Relaxed structures from a DFT study of interstitial O near the interface of Al2O3 on 4H-SiC(0001)

They can include metastable forms and reference structures, such as a clean host or a free molecule. Learned potentials proposed many of the starting structures, and made any amorphous part.

A periodic cell (Al50C75H4O82Si75), relaxed in r2SCAN:
286
Lattice="11.0974 0 0 -0.4268 11.0892 0 0.2194 0.2714 24.2736" pbc="T T T"
C 8.17 0.795 0.107
C 10.321 3.08 0.23
C 7.305 3.743 0.207
C 4.261 4.45 0.213
C 6.478 6.652 0.232
C 0.438 8.211 0.201
C 5.587 9.628 0.171
C 0.048 0.087 0.29
C 5.169 1.519 0.319
C 3.428 7.523 0.29
C 8.672 8.909 0.263
C 2.584 10.49 0.265
C 2.192 2.338 0.387
C 1.285 5.243 0.391
C 9.455 5.977 0.425
Si 6.479 0.264 0.799
Si 8.598 2.518 0.786
Si 5.598 3.271 0.843
Si 4.731 6.197 0.782
Si 6.886 8.398 0.791
Si 0.447 1.835 0.893
Si 7.725 5.445 0.902
Si 1.701 7.022 0.87
Si 3.921 9.217 0.894
Si 0.873 9.9 0.874
Si 8.992 10.68 0.85
Si 3.481 1.077 0.975
Si 2.619 4.054 1.028
Si 9.914 7.698 0.981
Si 10.698 4.741 1.059
C 6.466 0.295 2.722
C 8.594 2.517 2.723
C 4.732 6.227 2.716
C 6.902 8.436 2.713
C 3.467 1.059 2.823
C 0.482 1.799 2.785
C 5.598 3.268 2.751
C 7.729 5.467 2.788
C 1.747 6.968 2.778
C 9.88 7.703 2.838
C 3.888 9.208 2.773
C 0.913 9.924 2.77
C 9.017 10.665 2.751
C 2.609 4.022 2.865
C 10.713 4.739 2.888
Si 1.753 0.556 3.416
Si 9.862 1.298 3.394
Si 6.888 2.025 3.363
Si 3.909 2.786 3.437
Si 8.991 4.23 3.432
Si 6.014 4.994 3.389
Si 3.043 5.76 3.421
Si 8.158 7.201 3.403
Si 5.182 7.949 3.359
Si 2.186 8.692 3.408
Si 10.297 9.438 3.411
Si 7.312 10.159 3.374
Si 4.34 10.911 3.409
Si 0.902 3.506 3.467
Si 0.058 6.477 3.461
C 1.759 0.551 5.305
C 9.867 1.296 5.294
C 6.881 2.026 5.274
C 3.901 2.773 5.319
C 0.909 3.504 5.339
C 9.005 4.24 5.318
C 6.019 4.992 5.288
C 3.044 5.739 5.312
C 0.057 6.467 5.336
C 8.157 7.206 5.297
C 5.176 7.946 5.271
C 2.189 8.684 5.303
C 10.299 9.434 5.3
C 7.309 10.157 5.277
C 4.326 10.904 5.298
Si 6.46 0.3 5.912
Si 3.47 1.043 5.925
Si 0.479 1.777 5.936
Si 8.579 2.517 5.927
Si 5.613 3.266 5.92
Si 2.62 4.007 5.939
Si 10.718 4.737 5.945
Si 7.727 5.481 5.923
Si 4.752 6.227 5.925
Si 1.765 6.961 5.944
Si 9.866 7.706 5.925
Si 6.878 8.437 5.917
Si 3.9 9.176 5.921
Si 0.91 9.914 5.928
Si 9.012 10.659 5.916
C 6.451 0.293 7.799
C 3.469 1.041 7.808
C 0.485 1.772 7.819
C 8.576 2.515 7.816
C 5.615 3.266 7.807
C 2.621 4 7.824
C 10.722 4.731 7.825
C 7.738 5.484 7.806
C 4.754 6.222 7.815
C 1.766 6.947 7.827
C 9.869 7.703 7.802
C 6.875 8.434 7.807
C 3.896 9.173 7.818
C 0.914 9.903 7.812
C 9.012 10.656 7.801
Si 8.146 0.785 8.438
Si 5.181 1.537 8.425
Si 2.197 2.272 8.445
Si 10.288 2.998 8.437
Si 4.333 4.494 8.442
Si 9.444 5.981 8.441
Si 0.48 8.175 8.445
Si 8.582 8.928 8.436
Si 2.616 10.409 8.45
Si 10.728 11.129 8.433
Si 7.316 3.773 8.455
Si 1.334 5.22 8.458
Si 6.464 6.706 8.457
Si 3.472 7.447 8.455
Si 5.603 9.66 8.462
C 8.126 0.774 10.334
C 5.18 1.546 10.297
C 10.277 2.98 10.319
C 4.333 4.484 10.338
C 9.461 5.99 10.311
C 6.471 6.697 10.345
C 0.491 8.159 10.336
C 8.58 8.93 10.312
C 10.733 11.111 10.317
C 2.203 2.274 10.354
C 7.325 3.789 10.371
C 1.332 5.198 10.363
C 3.463 7.439 10.353
C 5.594 9.652 10.374
C 2.616 10.417 10.355
Si 0.48 1.755 10.903
Si 8.56 2.495 10.895
Si 5.623 3.26 10.927
Si 2.628 3.996 10.945
Si 10.694 4.719 10.947
Si 9.867 7.711 10.942
Si 0.912 9.877 10.945
Si 9.004 10.646 10.906
Si 6.412 0.295 10.98
Si 3.491 1.058 10.955
Si 7.791 5.53 11.03
Si 4.768 6.215 10.951
Si 1.756 6.913 10.958
Si 6.884 8.415 11.002
Si 3.884 9.16 10.96
H 0.513 1.706 12.379
H 4.734 6.186 12.443
O 10.579 4.651 12.531
O 9.085 10.714 12.541
O 6.195 0.372 12.618
O 3.626 1.144 12.633
O 8.436 2.432 12.556
O 5.605 3.178 12.6
O 2.776 4.003 12.627
O 1.835 6.861 12.62
O 9.773 7.866 12.592
O 6.935 8.273 12.601
O 3.763 9.251 12.615
O 0.896 9.68 12.593
O 8.011 5.677 12.666
Al 8.141 7.392 13.54
Al 4.26 10.835 13.49
Al 4.01 2.882 13.559
Al 6.903 2.31 13.729
Al 9.339 4.084 13.65
Al 2.039 8.466 13.659
Al 10.21 9.4 13.664
Al 9.579 1.016 13.752
Al 2.552 5.402 13.919
O 10.322 2.601 14.129
O 10.5 11.092 14.407
O 7.975 0.997 14.6
O 5.116 1.895 14.629
O 7.719 3.733 14.581
O 8.767 8.838 14.592
O 2.737 10.148 14.596
O 3.924 4.362 14.733
O 2.894 7.059 14.705
O 0.503 8.707 14.746
Al 1.122 11.05 14.845
O 2.024 1.683 14.894
O 1.254 4.544 14.946
Al 0.689 2.8 15.06
O 9.739 5.208 15.051
O 5.185 10.413 15.117
O 7.612 6.788 15.229
Al 7.902 5.095 15.717
Al 6.692 11.158 15.774
Al 0.124 5.492 15.951
Al 3.856 9.592 16.056
Al 8.195 8.313 16.171
Al 4.742 1.383 16.264
Al 4.416 4.382 16.423
Al 2.861 7.143 16.461
O 10.916 2.364 16.634
O 1 6.864 16.628
Al 0.416 8.605 16.569
O 0.624 10.615 16.58
O 6.205 4.365 16.752
O 4.548 7.949 16.779
O 2.342 8.861 16.821
O 7.414 9.918 16.79
O 6.412 1.376 16.879
O 3.529 11.099 17.032
O 4.039 2.763 17.159
O 9.744 8.402 17.15
O 8.81 5.008 17.317
O 3.238 5.523 17.256
Al 0.248 0.879 17.481
O 0.28 4.71 17.599
Al 6.801 2.943 17.73
Al 9.987 3.556 17.748
O 7.294 7.446 17.731
Al 1.973 10.428 17.857
O 8.468 2.594 18.175
Al 5.582 7.695 18.19
O 1.817 1.069 18.315
Al 1.806 5.228 18.372
Al 8.638 6.427 18.365
O 9.725 11.211 18.529
Al 3.152 2.171 18.575
O 0.648 9.063 18.626
Al 7.231 9.899 18.55
O 5.574 9.373 18.875
Al 10.003 8.926 19.003
O 2.279 3.612 19.165
O 10.6 2.683 19.25
O 2.843 9.962 19.294
O 7.704 0.385 19.412
Al 9.261 1.438 19.371
O 6.069 3.503 19.372
O 9.915 7.099 19.386
O 5.332 6.437 19.523
O 6.332 0.806 19.582
O 8.304 9.094 19.612
O 4.191 1.328 19.745
O 1.7 6.469 19.66
Al 4.441 10.607 19.656
O 8.117 5.502 19.782
Al 1.866 8.452 19.828
Al 6.459 5.126 19.968
Al 0.96 2.905 20.135
Al 5.673 2.219 20.573
O 3.375 8.102 20.667
Al 9.463 6.253 20.933
O 1.469 1.423 21.03
O 10.229 9.683 20.962
Al 4.445 6.894 21.091
O 9.622 1.155 21.185
O 0.667 4.247 21.198
Al 1.514 5.869 21.419
Al 8.547 9.156 21.428
O 4.533 10.309 21.434
Al 11.168 0.264 21.481
O 1.395 9.168 21.501
O 3.402 5.508 21.628
O 7.191 2.344 21.745
O 4.405 2.707 21.746
O -0.05 6.885 21.739
O 8.323 7.366 21.733
O 6.451 5.153 21.798
O 5.763 7.873 21.856
O 7.29 10.349 21.93
O 9.263 4.683 22.023
Al 3.058 9.367 22.035
Al 2.972 1.492 22.076
Al 8.251 0.945 22.359
Al 7.662 3.948 22.512
Al 0.025 8.568 22.514
Al 5.771 9.598 22.475
Al 6.909 6.779 22.583
Al 3.851 4.144 22.7
Al 10.862 4.221 22.756
O 2.769 11.016 23.013
O 0.38 0.346 23.139
O 3.541 8.074 23.139
O 9.372 9.155 23.124
O 2.533 2.838 23.185
O 1.24 5.278 23.232
H 5.361 1.783 23.501
H 9.729 6.298 23.612

A periodic cell (Al50C75H4O82Si75, charge +1, net moment 1 μB), relaxed in r2SCAN:
286
Lattice="11.0974 0 0 -0.4268 11.0892 0 0.2194 0.2714 24.2736" pbc="T T T"
C 8.173 0.795 0.104
C 10.321 3.078 0.225
C 7.306 3.744 0.202
C 4.261 4.457 0.213
C 6.477 6.655 0.228
C 0.433 8.21 0.197
C 5.587 9.632 0.17
C 2.578 10.503 0.247
C 0.047 0.089 0.271
C 5.172 1.524 0.316
C 3.422 7.535 0.285
C 8.671 8.908 0.258
C 2.194 2.343 0.369
C 1.28 5.24 0.379
C 9.454 5.975 0.422
Si 6.484 0.265 0.799
Si 8.6 2.517 0.785
Si 5.604 3.274 0.844
Si 4.736 6.199 0.786
Si 6.886 8.396 0.794
Si 0.453 1.838 0.889
Si 7.725 5.443 0.901
Si 1.701 7.021 0.873
Si 3.926 9.222 0.899
Si 0.878 9.892 0.872
Si 8.99 10.674 0.853
Si 3.488 1.082 0.973
Si 2.627 4.055 1.028
Si 9.913 7.692 0.982
Si 10.696 4.735 1.059
C 6.466 0.298 2.72
C 8.594 2.52 2.72
C 5.597 3.272 2.749
C 4.729 6.232 2.715
C 6.901 8.439 2.713
C 9.018 10.667 2.749
C 3.467 1.062 2.818
C 0.483 1.8 2.779
C 7.727 5.469 2.786
C 1.746 6.968 2.776
C 9.878 7.704 2.836
C 3.886 9.212 2.772
C 0.912 9.927 2.762
C 2.607 4.024 2.861
C 10.711 4.739 2.886
Si 1.754 0.557 3.416
Si 9.862 1.3 3.394
Si 6.889 2.027 3.366
Si 3.911 2.788 3.439
Si 8.99 4.23 3.434
Si 6.016 4.995 3.393
Si 3.043 5.76 3.426
Si 8.157 7.201 3.406
Si 5.183 7.951 3.365
Si 2.186 8.693 3.41
Si 10.296 9.437 3.413
Si 7.312 10.16 3.377
Si 4.343 10.914 3.412
Si 0.902 3.507 3.468
Si 0.056 6.475 3.463
C 1.758 0.553 5.302
C 9.867 1.299 5.291
C 6.88 2.028 5.273
C 3.9 2.775 5.317
C 0.908 3.506 5.338
C 9.003 4.242 5.317
C 6.018 4.995 5.287
C 3.043 5.741 5.312
C 0.056 6.469 5.334
C 8.156 7.208 5.296
C 5.175 7.948 5.271
C 2.188 8.686 5.3
C 10.298 9.436 5.299
C 7.309 10.16 5.275
C 4.326 10.907 5.296
Si 6.458 0.303 5.916
Si 3.467 1.046 5.928
Si 0.477 1.78 5.939
Si 8.577 2.52 5.93
Si 5.611 3.268 5.923
Si 2.618 4.01 5.943
Si 10.716 4.739 5.948
Si 7.726 5.484 5.927
Si 4.749 6.229 5.93
Si 1.762 6.964 5.948
Si 9.864 7.709 5.928
Si 6.877 8.44 5.921
Si 3.898 9.179 5.925
Si 0.908 9.917 5.931
Si 9.011 10.662 5.918
C 6.45 0.295 7.799
C 3.468 1.042 7.807
C 0.484 1.774 7.818
C 8.575 2.517 7.815
C 5.615 3.268 7.807
C 2.62 4.001 7.824
C 10.721 4.733 7.824
C 7.737 5.485 7.806
C 4.753 6.223 7.816
C 1.765 6.949 7.827
C 9.868 7.705 7.801
C 6.875 8.435 7.807
C 3.895 9.175 7.817
C 0.914 9.904 7.811
C 9.011 10.658 7.8
Si 8.145 0.787 8.442
Si 5.18 1.539 8.429
Si 2.195 2.274 8.45
Si 10.287 3 8.441
Si 4.331 4.496 8.447
Si 9.442 5.984 8.444
Si 0.479 8.178 8.448
Si 8.58 8.932 8.439
Si 10.727 11.132 8.437
Si 7.314 3.776 8.46
Si 1.332 5.222 8.462
Si 6.462 6.709 8.461
Si 3.47 7.45 8.459
Si 5.601 9.663 8.465
Si 2.614 10.412 8.454
C 8.126 0.776 10.335
C 5.179 1.547 10.298
C 10.276 2.981 10.319
C 4.332 4.485 10.34
C 9.46 5.992 10.311
C 6.47 6.699 10.345
C 0.49 8.16 10.335
C 8.579 8.932 10.312
C 10.733 11.113 10.317
C 2.202 2.275 10.355
C 7.323 3.791 10.372
C 1.33 5.199 10.363
C 3.462 7.44 10.354
C 5.593 9.653 10.373
C 2.615 10.418 10.355
Si 0.481 1.756 10.907
Si 8.56 2.497 10.899
Si 5.623 3.261 10.932
Si 2.628 3.997 10.95
Si 9.867 7.711 10.945
Si 0.913 9.877 10.949
Si 9.005 10.647 10.91
Si 6.413 0.295 10.984
Si 3.491 1.058 10.959
Si 10.693 4.719 10.95
Si 7.79 5.531 11.034
Si 4.768 6.215 10.956
Si 1.756 6.914 10.962
Si 6.885 8.417 11.005
Si 3.884 9.161 10.964
H 0.515 1.707 12.382
H 4.736 6.189 12.447
O 10.575 4.652 12.532
O 9.086 10.716 12.543
O 6.195 0.371 12.618
O 3.625 1.143 12.635
O 8.435 2.437 12.557
O 5.603 3.178 12.603
O 2.774 4.003 12.629
O 1.835 6.862 12.62
O 9.773 7.867 12.592
O 6.934 8.276 12.602
O 3.764 9.252 12.616
O 0.897 9.678 12.595
O 8.006 5.682 12.666
Al 8.139 7.394 13.543
Al 4.261 10.835 13.495
Al 4.006 2.879 13.566
Al 6.903 2.312 13.734
Al 9.341 4.079 13.656
Al 2.038 8.462 13.663
Al 10.214 9.397 13.669
Al 9.583 1.013 13.76
Al 2.553 5.4 13.925
O 10.325 2.598 14.13
O 10.508 11.091 14.408
O 7.977 0.997 14.6
O 5.116 1.891 14.631
O 7.719 3.733 14.583
O 8.767 8.841 14.592
O 2.738 10.149 14.6
O 3.923 4.358 14.736
O 2.894 7.057 14.705
O 0.503 8.696 14.747
Al 1.129 11.058 14.848
O 2.032 1.689 14.894
O 1.253 4.545 14.948
Al 0.692 2.801 15.063
O 9.738 5.208 15.053
O 5.184 10.414 15.12
O 7.612 6.791 15.23
Al 7.9 5.097 15.717
Al 6.694 11.157 15.773
Al 0.123 5.494 15.95
Al 3.858 9.592 16.059
Al 8.196 8.314 16.169
Al 4.745 1.378 16.266
Al 4.418 4.379 16.425
Al 2.866 7.142 16.461
O 10.918 2.36 16.636
O 1.005 6.86 16.638
Al 0.421 8.601 16.567
O 0.63 10.615 16.579
O 6.207 4.367 16.751
O 4.552 7.95 16.774
O 2.345 8.859 16.826
O 7.415 9.917 16.79
O 6.415 1.373 16.879
O 3.535 11.097 17.045
O 9.748 8.402 17.148
O 4.047 2.759 17.167
O 8.808 5.005 17.318
O 3.243 5.522 17.257
Al 0.25 0.874 17.481
O 0.277 4.707 17.597
Al 6.805 2.942 17.72
Al 9.986 3.553 17.744
O 7.3 7.448 17.733
Al 1.974 10.426 17.859
O 8.469 2.588 18.17
Al 5.586 7.693 18.18
O 1.817 1.067 18.321
Al 1.804 5.23 18.36
Al 8.643 6.426 18.361
Al 7.228 9.897 18.548
O 9.73 11.206 18.535
Al 3.152 2.17 18.578
O 0.647 9.066 18.629
O 5.573 9.367 18.88
Al 10.001 8.926 18.99
O 2.279 3.614 19.163
O 10.594 2.684 19.254
O 2.842 9.959 19.301
O 7.696 0.384 19.414
Al 9.258 1.436 19.366
O 6.074 3.499 19.368
O 9.915 7.103 19.387
O 5.336 6.433 19.513
O 6.324 0.803 19.586
O 8.307 9.1 19.611
O 1.699 6.469 19.655
Al 4.44 10.603 19.654
O 4.173 1.328 19.779
O 8.121 5.503 19.783
Al 1.864 8.449 19.822
Al 6.463 5.122 19.957
Al 0.959 2.905 20.127
Al 5.68 2.221 20.569
O 3.369 8.095 20.674
Al 9.461 6.253 20.928
O 1.469 1.426 21.033
O 10.23 9.675 20.975
Al 4.449 6.887 21.066
O 9.624 1.147 21.184
O 0.673 4.245 21.198
Al 1.517 5.868 21.404
Al 8.543 9.155 21.421
O 4.529 10.308 21.438
Al 11.173 0.261 21.468
O 1.393 9.171 21.502
O 3.404 5.512 21.627
O 7.197 2.341 21.745
O -0.048 6.877 21.743
O 8.322 7.366 21.734
O 4.426 2.721 21.752
O 6.449 5.151 21.793
O 5.753 7.867 21.857
O 7.288 10.346 21.933
Al 2.998 1.497 22.039
O 9.263 4.683 22.024
Al 3.057 9.363 22.024
Al 8.252 0.942 22.35
Al 7.662 3.947 22.502
Al 0.018 8.567 22.498
Al 5.768 9.594 22.47
Al 6.906 6.776 22.575
Al 3.862 4.152 22.692
Al 10.86 4.22 22.746
O 2.763 11.022 23.013
O 0.369 0.346 23.137
O 3.536 8.088 23.149
O 9.366 9.153 23.128
O 2.546 2.835 23.178
O 1.243 5.275 23.234
H 5.365 1.791 23.498
H 9.727 6.297 23.608

A periodic cell (Al50C75H4O82Si75, charge -2), relaxed in r2SCAN:
286
Lattice="11.0974 0 0 -0.4268 11.0892 0 0.2194 0.2714 24.2736" pbc="T T T"
C 8.15 0.782 0.122
C 0.026 0.056 0.166
C 10.303 3.064 0.185
C 7.295 3.741 0.211
C 4.267 4.428 0.18
C 6.463 6.644 0.236
C 0.404 8.183 0.199
C 5.559 9.614 0.195
C 5.155 1.502 0.318
C 3.407 7.506 0.267
C 8.617 8.884 0.327
C 2.565 10.46 0.264
C 2.203 2.321 0.366
C 1.278 5.205 0.356
C 9.434 5.963 0.424
Si 6.466 0.249 0.8
Si 0.435 1.806 0.808
Si 8.586 2.505 0.768
Si 5.591 3.258 0.834
Si 4.718 6.178 0.758
Si 1.676 6.995 0.837
Si 6.852 8.385 0.827
Si 0.84 9.884 0.83
Si 8.98 10.665 0.829
Si 7.708 5.437 0.902
Si 3.894 9.197 0.894
Si 3.469 1.053 0.973
Si 2.621 4.036 0.995
Si 10.682 4.717 1.018
Si 9.882 7.683 0.993
C 6.448 0.283 2.728
C 0.469 1.775 2.735
C 8.581 2.508 2.715
C 5.584 3.255 2.748
C 4.712 6.212 2.708
C 6.87 8.421 2.741
C 0.886 9.912 2.746
C 9.003 10.653 2.745
C 3.454 1.04 2.821
C 2.6 4.006 2.843
C 7.711 5.458 2.792
C 1.729 6.947 2.759
C 3.864 9.19 2.776
C 10.699 4.72 2.861
C 9.863 7.684 2.851
Si 1.732 0.539 3.394
Si 9.851 1.285 3.373
Si 6.874 2.014 3.357
Si 3.894 2.771 3.427
Si 0.888 3.485 3.432
Si 8.979 4.219 3.419
Si 5.996 4.983 3.383
Si 3.024 5.743 3.406
Si 0.042 6.456 3.449
Si 8.138 7.19 3.408
Si 5.155 7.934 3.366
Si 2.158 8.677 3.39
Si 10.278 9.426 3.404
Si 7.296 10.15 3.373
Si 4.323 10.894 3.409
C 1.74 0.541 5.293
C 9.854 1.289 5.283
C 6.865 2.018 5.271
C 3.884 2.763 5.313
C 0.893 3.49 5.317
C 8.99 4.232 5.31
C 5.999 4.985 5.286
C 3.024 5.728 5.303
C 0.041 6.455 5.329
C 8.139 7.198 5.301
C 5.152 7.936 5.278
C 2.166 8.674 5.294
C 10.281 9.427 5.298
C 7.293 10.152 5.278
C 4.308 10.893 5.301
Si 6.442 0.294 5.913
Si 3.45 1.034 5.923
Si 0.463 1.768 5.928
Si 8.564 2.509 5.918
Si 5.594 3.258 5.916
Si 2.601 3.997 5.93
Si 10.704 4.725 5.935
Si 7.711 5.474 5.918
Si 4.729 6.218 5.925
Si 1.746 6.951 5.939
Si 9.85 7.697 5.921
Si 6.859 8.431 5.916
Si 3.875 9.167 5.923
Si 0.891 9.906 5.926
Si 8.996 10.654 5.914
C 6.431 0.291 7.801
C 3.449 1.038 7.81
C 0.47 1.767 7.814
C 8.559 2.51 7.807
C 5.596 3.263 7.804
C 2.602 3.995 7.817
C 10.707 4.726 7.817
C 7.721 5.48 7.797
C 4.731 6.219 7.814
C 1.748 6.944 7.824
C 9.852 7.702 7.798
C 6.857 8.433 7.803
C 3.871 9.17 7.821
C 0.897 9.899 7.813
C 8.994 10.656 7.802
Si 8.126 0.784 8.446
Si 5.162 1.535 8.431
Si 10.271 2.992 8.431
Si 7.3 3.771 8.449
Si 4.312 4.491 8.444
Si 9.428 5.979 8.435
Si 6.445 6.705 8.45
Si 0.462 8.171 8.449
Si 8.565 8.929 8.439
Si 10.711 11.126 8.44
Si 2.179 2.271 8.453
Si 1.319 5.219 8.46
Si 3.45 7.446 8.465
Si 5.58 9.657 8.462
Si 2.595 10.409 8.465
C 8.102 0.781 10.344
C 5.161 1.55 10.303
C 10.258 2.977 10.305
C 4.314 4.487 10.338
C 9.446 5.994 10.301
C 6.452 6.703 10.327
C 0.471 8.156 10.335
C 8.563 8.937 10.315
C 10.717 11.111 10.323
C 2.185 2.282 10.364
C 7.31 3.795 10.354
C 1.319 5.204 10.362
C 3.44 7.442 10.366
C 5.569 9.65 10.364
C 2.593 10.424 10.376
Si 0.461 1.758 10.914
Si 8.542 2.507 10.905
Si 5.615 3.269 10.921
Si 10.679 4.717 10.929
Si 8.986 10.657 10.924
Si 6.384 0.287 10.993
Si 3.474 1.073 10.983
Si 2.611 4.006 10.968
Si 7.771 5.54 11.019
Si 4.755 6.219 10.953
Si 1.733 6.917 10.991
Si 9.848 7.714 10.955
Si 6.862 8.42 10.994
Si 3.864 9.165 10.981
Si 0.888 9.867 10.971
H 0.488 1.721 12.386
H 4.743 6.192 12.44
O 10.586 4.631 12.505
O 6.136 0.317 12.614
O 8.431 2.485 12.56
O 5.62 3.22 12.587
O 2.764 4.028 12.647
O 7.971 5.714 12.635
O 1.796 6.872 12.649
O 9.751 7.874 12.599
O 6.903 8.288 12.589
O 3.741 9.265 12.63
O 0.854 9.63 12.604
O 9.073 10.748 12.55
O 3.621 1.188 12.659
Al 8.111 7.411 13.543
Al 4.196 10.841 13.505
Al 4.045 2.959 13.576
Al 9.391 4.075 13.669
Al 1.981 8.488 13.736
Al 10.201 9.394 13.724
Al 9.592 1.015 13.801
Al 6.923 2.402 13.786
Al 2.488 5.411 14.004
O 10.345 2.594 14.161
O 10.489 11.078 14.436
O 7.958 1.027 14.58
O 5.186 2.038 14.65
O 7.772 3.782 14.605
O 8.71 8.874 14.585
O 2.676 10.166 14.623
O 3.933 4.43 14.737
O 2.876 7.089 14.734
O 0.469 8.739 14.84
O 9.769 5.292 14.941
O 1.998 1.667 14.997
O 1.219 4.534 15.04
Al 1.043 11.061 15.071
Al 0.665 2.773 15.204
O 7.561 6.808 15.188
O 5.089 10.596 15.184
Al 7.993 5.172 15.726
Al 6.719 11.186 15.789
Al 0.038 5.489 16.072
Al 3.78 9.685 16.136
Al 4.801 1.375 16.242
Al 8.124 8.33 16.179
Al 4.514 4.455 16.41
Al 2.878 7.203 16.499
O 10.848 2.363 16.714
O 6.31 4.455 16.749
O 1.043 6.82 16.66
Al 0.373 8.521 16.704
O 2.298 8.916 16.843
O 7.325 9.902 16.785
O 0.442 10.674 16.784
O 6.472 1.411 16.911
O 4.548 8.094 16.854
O 4.189 2.829 17.126
O 9.693 8.093 17.066
O 3.428 11.198 17.058
O 9.131 5.213 17.223
O 3.34 5.578 17.264
Al 6.796 3.014 17.744
O 0.419 4.658 17.718
O 7.319 7.444 17.696
Al 10.053 3.605 17.819
Al 11.067 0.915 17.898
Al 1.813 10.574 17.972
O 9.242 0.503 18.118
Al 8.862 6.7 18.249
Al 5.714 7.912 18.208
O 1.87 1.297 18.336
O 8.441 2.987 18.325
Al 1.958 5.193 18.403
Al 3.346 2.19 18.543
O 0.661 8.812 18.588
Al 7.385 10.498 18.584
O 5.69 9.617 18.87
O 10.654 2.503 19.22
O 2.495 3.634 19.219
O 6.085 3.552 19.381
Al 10.154 9.159 19.366
O 2.719 10.039 19.364
O 10.807 10.935 19.422
O 4.585 1.243 19.487
Al 8.955 1.641 19.468
O 5.437 6.531 19.497
O 9.914 7.317 19.522
O 8.235 5.584 19.642
O 8.333 9.427 19.644
Al 4.375 10.526 19.635
O 7.226 0.954 19.664
O 1.783 6.426 19.701
Al 1.9 8.356 19.79
Al 6.578 5.198 19.874
Al 1.108 2.785 20.011
Al 5.927 2.09 20.454
O 3.508 8.167 20.542
Al 9.442 6.268 20.893
Al 4.488 6.886 21.015
O 1.608 1.425 21.067
O 0.705 4.139 21.124
O 9.569 1.15 21.174
O 10.209 9.46 21.208
Al 10.756 11.302 21.219
Al 1.52 5.777 21.409
O 4.522 10.364 21.43
O 1.419 8.942 21.484
Al 8.467 9.138 21.465
O 4.473 2.581 21.634
O 3.464 5.498 21.614
O 6.493 5.177 21.744
O 8.262 7.346 21.684
O 7.209 2.373 21.837
O 11.028 6.743 21.786
O 5.74 7.892 21.884
O 9.253 4.653 21.982
Al 3.047 9.339 21.984
O 7.26 10.353 22.004
Al 3.044 1.453 22.097
Al 8.261 0.943 22.366
Al 7.66 3.972 22.509
Al -0.017 8.477 22.511
Al 5.735 9.611 22.492
Al 3.954 4.075 22.607
Al 6.885 6.782 22.578
Al 10.86 4.166 22.663
O 2.743 10.957 23.021
O -0.152 11.31 23.005
O 3.533 8.087 23.123
O 2.653 2.805 23.185
O 1.274 5.174 23.203
O 9.242 9 23.218
H 5.358 1.77 23.498
H 9.705 6.282 23.61
